Task: estimate the HSE06 on r2SCAN geometries result for an O atom (bonded to 1 In, 1 Ga and 1 Zn; 3.74 Å from the defect) at an O vacancy holding one H (charge +1; as H on metal; the missing O was bonded to 2 Ga and 2 Zn; nearest metals Zn at 1.6 Å, Zn at 2.2 Å, Ga at 2.3 Å, Ga at 2.6 Å and Ga at 3.5 Å) in amorphous InGaZnO4 generated with a cooling rate of 3 K/ps (remark: such values missed their lab check; a learned potential made the glass).
Answer: NQCC C_Q for ¹⁷O 5.29 MHz